First-principles data

| crystal | symmetry | system | functional | remark | result |
|---|---|---|---|---|---|
| Al2O3 | C2/m | Sb migration by the interstitial mechanism, θ-phase, charge -1 | HSE06 | - | energy barrier for migration along [0 1 0] 0.32 eV |
| HfO2 | - | Au migration by the interstitial mechanism, monoclinic, charge +3 | RPA+ on HSE06's orbitals | In earlier runs, with structures that HSE06 relaxed itself, its barrier was 3.87 eV, so r2SCAN's may not suit this or the later methods; this method missed its lab check | migration barrier in all three dimensions 4.08 eV |
| zinc-blende BN | - | C_i migration, q = 0 | r2SCAN | - | energy barrier for three-dimensional migration 1.81 eV |
| diamond-cubic C | - | Al_i migration, q = +1 | RPA+ on HSE06's orbitals | - | migration barrier in all three dimensions 0.52 eV |